Calculated properties

r²SCAN run on interstitial C near the interface of Al2O3 on 4H-SiC(0001), 3.1 Å into the amorphous Al2O3 from interface 1, the Si face, (0001), of 4H-SiC against Al2O3, bonded to 1 Al + 2 O at charge +2, bonded to 4 Al at charge -4 (remark: one site in one model; its depth differs with its charge; the same calculation in HSE06 missed its lab check) finished: thermodynamic charge-state transition energy (+2/0) measured from the valence band top of 4H-SiC = 0.55 eV
r²SCAN run on rutile GeO2 [P42/mnm], Rh on Ge's site, net spin 1 μB at charge 0 and 0 μB at charge -1 (remark: such values missed their lab check) finished: Franck–Condon shift dFC in charge state 0, from the geometry of charge state -1 = 0.66 eV, Huang–Rhys factor in charge state 0, starting from the geometry of charge state -1 = 8.5, effective phonon energy at charge 0, 0/-1 configuration coordinate = 69 meV, Franck–Condon shift dFC in charge state -1, from the geometry of charge state 0 = 0.68 eV, Huang–Rhys factor in charge state -1, starting from the geometry of charge state 0 = 8.5, effective phonon energy at charge -1, 0/-1 configuration coordinate = 71 meV